DFT results

| formula | symmetry | system | theory | result |
|---|---|---|---|---|
| Hf2NbSiC4 | P3m1 | - | MACE-MPA-0 (machine-learned potential) | Voigt–Reuss–Hill shear modulus 38.68 GPa; Hill Young's modulus E_H 106.2 GPa; elastic stiffness constant C11 187.0 GPa; elastic stiffness constant C12 113.7 GPa; elastic stiffness constant C13 109.8 GPa; elastic stiffness constant C33 220.9 GPa |
| sodium indium bromide NaIn2Br3 | C2/m | C2 ordering, 50% unlike pairs | SevenNet-l3i5 (machine-learned potential) | Voigt–Reuss–Hill shear modulus 5.45 GPa; Hill Young's modulus E_H 14.39 GPa; ω_max(Γ) of the simulation cell 118.0 cm^-1; ΔE vs. Immm order -1.254 meV/atom; Poisson's ratio (Voigt–Reuss–Hill average) 0.319; polycrystalline longitudinal elastic wave velocity v_l 2.295 km s⁻¹ |
| Sn2Ga2AgLiSe8 | Imm2 | - | PET-OMAD-S (machine-learned potential) | Voigt–Reuss–Hill shear modulus 16.87 GPa; Hill Young's modulus E_H 45.83 GPa; Poisson's ratio (Voigt–Reuss–Hill average) 0.358; polycrystalline longitudinal elastic wave velocity v_l 3.675 km s⁻¹; S-wave velocity of the polycrystalline material 1.727 km s⁻¹; Debye temperature derived from elastic moduli 201.9 K |
| Pt-Ni-Ga compound Pt4Ni3Ga | I4/mmm | - | MACE-MPA-0 (machine-learned potential) | Voigt–Reuss–Hill shear modulus 74.66 GPa; Hill Young's modulus E_H 199.9 GPa; elastic stiffness constant C11 290.0 GPa; elastic stiffness constant C12 170.0 GPa; elastic stiffness constant C13 173.6 GPa; elastic stiffness constant C33 247.3 GPa |
| Cd2Zn2SeTe3 | P3m1 | - | MACE-MPA-0 (machine-learned potential) | Voigt–Reuss–Hill shear modulus 15.34 GPa; Hill Young's modulus E_H 40.83 GPa; elastic stiffness constant C11 61.75 GPa; elastic stiffness constant C12 33.87 GPa; elastic stiffness constant C13 23.60 GPa; elastic stiffness constant C33 76.18 GPa |
| Al4Ga3As6Sb | Imm2 | - | PET-MAD-S 1.6 (machine-learned potential) | Voigt–Reuss–Hill shear modulus 38.37 GPa; Hill Young's modulus E_H 95.97 GPa; Poisson's ratio (Voigt–Reuss–Hill average) 0.251; empirical Vickers hardness estimate 5.794 GPa; polycrystalline longitudinal elastic wave velocity v_l 5.095 km s⁻¹; S-wave velocity of the polycrystalline material 2.939 km s⁻¹ |
| ordered Sr0.5Ca0.5Pt3Al2 | P6/mmm | - | PET-MAD-S 1.6 (machine-learned potential) | Voigt–Reuss–Hill shear modulus 79.78 GPa; Hill Young's modulus E_H 198.4 GPa; elastic stiffness constant C11 224.9 GPa; elastic stiffness constant C12 64.89 GPa; elastic stiffness constant C13 75.13 GPa; elastic stiffness constant C33 288.0 GPa |
| calcium manganese chloride CaMnCl6 | R-3 | - | HSE | Voigt–Reuss–Hill shear modulus 12.85 GPa; Hill Young's modulus E_H 32.11 GPa; elastic stiffness constant C11 35.17 GPa; elastic stiffness constant C12 7.32 GPa; elastic stiffness constant C13 16.90 GPa; elastic stiffness constant C33 45.82 GPa |